Formula & System & Theory & Remark & Result \\
\hline
α-cristobalite SiO2(101) with 4.9 single silanols per nm² & Hf atom (in CH4Cl2HfN; bonded to N and 2 Cl, and to 2 O of the surface) of the adsorbed product of the step O-HfCl3* + MeNH2 → O-HfCl2(NHMe)* + HCl (earlier: HfCl4 binds at O-H and loses Cl as HCl), coverage 0.61 per nm² & PBEsol ΔSCF on r²SCAN+rVV10 geometries & its lab check passed, but had no case like this; its calibration, in a metal, may not carry over; the product may have lower forms; less sure for a transition metal in a compound & Hf 4f7/2 BE (vs. E_vac of the adsorbate-free surface, one-point calibration to experiment) 22.47 eV \\
hydroxylated monoclinic HfO2 (-111) facet with 2.3 terminal OH and 2.3 μ-OH groups per nm² & Hf atom (in C6H16HfN2; bonded to 2 N, and to 3 O of the surface) of the adsorbed product of the step O-H* + O-Hf(NEtMe)3* → (O)2Hf(NEtMe)2* + HNEtMe (earlier: Hf(NEtMe)4 binds at O-H and loses NEtMe as HNEtMe), coverage 0.76 per nm² & PBEsol ΔSCF on r²SCAN+rVV10 geometries & its lab check passed, but had no case like this; its calibration, in a metal, may not carry over; the product may have lower forms; less sure for a transition metal in a compound & Hf 4f7/2 BE (vs. E_vac of the adsorbate-free surface, one-point calibration to experiment) 20.26 eV \\
bare TiN(100) & Hf atom (bonded to 3 N and 5 C, and to N of the surface) of intact adsorbed HfCp(NMe2)3, coverage 0.86 per nm² & r²SCAN ΔSCF on r²SCAN+rVV10 geometries & its lab check passed, but had no case like this; its calibration, in a metal, may not carry over; less sure for a transition metal in a compound & binding energy Eb of the hafnium 4f7/2 level with respect to the Fermi energy after calibration to one experimental line 16.46 eV \\
amorphous Ta2O5 with 4.7 OH per nm² & Hf atom (in Cl2HHfO; bonded to O and 2 Cl, and to 3 O of the surface) of the adsorbed product of the step O-HfCl3* + H2O → O-HfCl2(OH)* + HCl (earlier: HfCl4 binds at O-H and loses Cl as HCl), coverage 0.79 per nm² & r²SCAN ΔSCF on r²SCAN+rVV10 geometries & its lab check passed, but had no case like this; one small patch, and a learned potential made the glass; the surface is metastable, as it has a lower form; its calibration, in a metal, may not carry over; the product may have lower forms; less sure for a transition metal in a compound & Hf 4f7/2 BE (vs. E_vac of the adsorbate-free surface, one-point calibration to experiment) 21.70 eV \\
β-Si3N4(0001) slab terminated by 6.0 NH2 and 6.0 NH per square nanometer of surface & Hf atom (bonded to 4 Br, and to N of the surface) of intact adsorbed HfBr4, coverage 0.67 per nm² & PBEsol ΔSCF on r²SCAN+rVV10 geometries & its lab check passed, but had no case like this; its calibration, in a metal, may not carry over; less sure, as electrons probably drifted into a level that the hole pulls down; less sure for a transition metal in a compound & Hf 4f7/2 BE (vs. E_vac of the adsorbate-free surface, one-point calibration to experiment) 20.91 eV \\
clean m-ZrO2(-111) & Hf atom (in Cl3Hf; bonded to 3 Cl, and to 2 O of the surface) of the adsorbed product of the step HfCl4 → HfCl3* + Cl*, coverage 0.75 per nm² & r²SCAN ΔSCF on r²SCAN+rVV10 geometries & its lab check passed, but had no case like this; its calibration, in a metal, may not carry over; the product may have lower forms; less sure for a transition metal in a compound & Hf 4f7/2 BE (vs. E_vac of the adsorbate-free surface, one-point calibration to experiment) 22.11 eV \\
Al2O3 (amorphous, 7.2 surface OH per nm²) & Hf atom (in C12H33HfN4; bonded to 4 N, and to O of the surface) of reacted Hf(NEtMe)4 (turned into C12H33HfN4 (with H from the slab, on O)), coverage 0.45 per nm² & r²SCAN ΔSCF on r²SCAN+rVV10 geometries & its lab check passed, but had no case like this; one small patch, and a learned potential made the glass; the surface is metastable, as it has a lower form; its calibration, in a metal, may not carry over; other products may be lower; less sure for a transition metal in a compound & Hf 4f7/2 BE (vs. E_vac of the adsorbate-free surface, one-point calibration to experiment) 20.76 eV \\